First-principles data

When AlH(CH3) adsorbed on Al/Co-terminated CoAl(110) precovered with 6.6 CO per nm² (0.91 nm² cell) is calculated with rev-vdW-DF2, the smallest bond length between Al of the adsorbate and Co of the surface is 2.32 Å, the minimum Al-Al bond length between adsorbate and surface is 2.81 Å, the smallest bond length between H of the adsorbate and Co of the surface is 1.55 Å, the r(Al–C) within the adsorbate is 1.95 Å, the r(C–H) within the adsorbate is 1.10 Å and the r(Al–H) within the adsorbate is 1.86 Å.